Calculated properties

Task: estimate the PBE result for rutile MnF$_{2}$.
Answer: theoretical density 3.817 g/cm3, avg. NN distance r$_{NN}$ 2.118 Å, length of lattice vector a 4.934 Å, unit-cell parameter c 3.323 Å and average of the 6 shortest interatomic distances from the Mn site 2.142 Å
In experiments on MnF2 (P42/mnm), the density is 3.98 g/cm³ (given as specific gravity) and a = 4.873 Å (rutile).

Q: What does PBE give for ordered Zr$_{0.5}$Ti$_{0.5}$O$_{2}$ [Pmn2$_{1}$, #31] (remark: doubtful)?
A: The direction-averaged hole mass m$_{h}$ (harmonic mean) is 4.379 m_0.

Task: estimate the PBE result for Pd$_{2}$In$_{3}$ [P$\bar{3}$m1, #164].
Answer: average volume per atom 21 Å³/atom

Task: estimate the PBE result for ordered In$_{0.75}$Ga$_{0.25}$ [Cmmm, #65].
Answer: N(E) within ~0.2 eV of E$_{F}$ 0.436 states/eV per atom